Calculated properties

Crystal & Symmetry & Case & Functional & Remark & Electron work function [eV] & measured \\
\hline
Cu(100) under 3% of biaxial compression & - & - & r2SCAN+rVV10 & - & 4.7 & - \\
TiSi2 & Fddd & (113) surface, outer planes as cut: Si/Ti/Ti/Si at depths of 0.0/0.2/0.8/1.0 Å, axes: 4.8 × 8.3 × 8.5 Å & rev-vdW-DF2 & not checked against measurements; the surface reconstructs far from this termination & 4.3 & TiSi2 (Fddd): work function = 4 eV (approximate mid-value of reported values) \\
Ru(0001) & - & - & r2SCAN+rVV10 & - & 5.2 & - \\
Mo(110) with Ni in a quarter of its top layer & - & - & r2SCAN+rVV10 & the program warned about an electronic state; the added element's arrangement is assumed & 4.5 & - \\
bare TiN(111), ending in Ti & - & - & RPBE & the slab's magnetism may be an artefact & 4.3 & - \\
AlMo$_3$ (211) surface & No. 223 & outer planes as cut: Mo2/Mo2/Al2Mo2/Mo2 at depths of 0.0/1.0/1.5/2.0 Å & r2SCAN+rVV10//rev-vdW-DF2 & not checked against measurements & 3.8 & - \\
Co(0001) with a top layer of composition Co0.75Ru0.25 & - & - & RPBE & the added element's arrangement is assumed & 4.9 & - \\
Mo$_5$Si$_3$ (100) surface & No. 140 & outer planes as cut: Mo2/Mo2/Si2/Mo2 at depths of 0.0/0.5/1.0/1.9 Å, axes: 9.7 × 9.7 × 4.9 Å & RPBE//rev-vdW-DF2 & not checked against measurements & 4.0 & - \\